Calculated properties

crystal  space group  functional  unit cell dimension a [Å]  length of lattice vector c [Å]
In4Al4P4Sb3As  R3m  DFT-PBE  8.540  20.78